ordered TiSi0.75Ge0.25 (Fmmm, no. 69), Al_Si (next to 4 Si and 8 Ti), 16.7% Al doping by optB88-vdW → N(E) within ~0.4 eV of EF 0.614 states/eV per atom
ordered ZrSi0.5Ge0.5 (P2_1/m, no. 11) by DFT (PBE) → average volume per atom 18.3 Å3/atom
NbPt2 (Immm), (010) surface, 9.9 Å film by DFT (PBEsol) → work function 4.77 eV
Al2Ti3N5 (C2/m, no. 12) by TPSS → N(E) within ~0.4 eV of EF 0.327 states/eV per atom
ScIn2Al3N6 (P31m) by B3LYP → computed electronic band gap 3.82 eV
MoNi (P4/nmm), (001) surface, 10.9 Å film by DFT (PBEsol) → computed electronic band gap 0.00 eV
NiFe2CrTi4 (R3m, no. 160), (11-20) slab, thickness t = 4.2 Å by DFT (PBE) (remark: doubtful) → mean nearest-neighbour distance 2.382 angstrom, slab thickness between the outermost nuclei 2.166 angstrom, separation of the closest pair of atoms 2.334 angstrom
Sn3Si3Ge2 (P1) by r2SCAN meta-GGA → average nearest-neighbor distance around Si (CN = 4) 2.539 angstrom
C15 Al2Ca, In_Al, 1 of 16 replaced by DFT-LDA (remark: doubtful: it includes the strain energy of another functional's geometry) → substitution energy -0.06 eV
PbSiC2 (P3m1), (11-20) surface, 5.1 Å film by PBE+D3(BJ) (remark: doubtful: it includes the strain energy of another functional's geometry) → surface energy γ 1.34 J/m2
Cu2ScN2I (P-6m2, no. 187), (11-20) slab, thickness t = 8.1 Å by PET-MAD-S 1.6 (machine-learned potential) → surface energy γ 0.56 J/m2
PbMgSeTe (R3m, no. 160), Li_i×, supercell size: 28 atoms, reference: pure elements by DFT (PBE) (remark: doubtful) → defect formation energy -0.13 eV
C54 TiSi2 (Fddd, no. 70), (001) slab, thickness t = 6.4 Å by DFT (PBEsol) → work function 3.68 eV; vs experiment: TiSi2 (Fddd): work function 4 eV
ordered W0.5Mo0.5S2 (Pmma, no. 51) by PBE+D3(BJ) → formation enthalpy -0.98 eV per atom
cubic Mg2Ge, (311) slab, thickness t = 17.3 Å by LAK → conduction band minimum below the vacuum level 3.64 eV
GaIn3Se2S2 (P3m1, no. 156) by HSE03 → computed largest energy gap near the Fermi level 1.217 eV, computed electronic gap between occupied and empty levels 1.217 eV
AlN (F-43m), (110) surface, 7.8 Å film by HSE06@PBE → computed electronic band gap 3.61 eV; vs experiment: bulk AlN (zinc blende, F-43m): band gap 5.34 eV (indirect)
LaAl2Ge2 (P-3m1), Si substituting for Ge, 1 in 12 by LAK → N(E) within ~0.4 eV of EF 0.339 states/eV per atom
ordered Hf0.25Zr0.75O2 (I-42m, no. 121), F_O (next to 1 Hf and 1 Zr), 1 of 16 replaced by SevenNet-0 (machine-learned potential) → substitution energy 0.16 eV
β-brass (ZnCu), (110) slab, thickness t = 12.3 Å by DFT (PBEsol) → surface energy γ 1.35 J/m2
HfZrTa2O8 (Pm) by r2SCAN meta-GGA → length of lattice vector a 5.396 angstrom, lattice constant b 3.300 angstrom, c 7.798 angstrom
c-Si, Cu_i×, supercell size: 54 atoms, reference: pure elements by r2SCAN meta-GGA → defect formation energy 1.65 eV
Pt2IrPd3Ge3 (Pm, no. 6) by DFT (PBEsol) → crystallographic density Dx 13.73 g cm⁻³, mean nearest-neighbour distance 2.479 angstrom, length of lattice vector a 6.357 angstrom, lattice constant b 3.682 angstrom, c 6.364 angstrom, conventional unit-cell parameter β 114.7 degrees
LiC (Immm, no. 71) by DFT (PBEsol) → computed electronic band gap 3.16 eV